Crystal & Symmetry & Case & Method & Specific surface energy [J m-2] \\
\hline
tetragonal FeNiPdPt & No. 119 & (100) surface plane, d_slab = 5.7 Å & PET-OMat-S (machine-learned potential) & 1.96 \\
tetragonal HfNiY & No. 129 & (100) surface plane, d_slab = 13.3 Å & MACE-MPA-0 (machine-learned potential) & 1.31 \\